La2MgSiO6 in R-3
functional: MACE-MPA-0 (machine-learned potential)
compression modulus: 170 GPa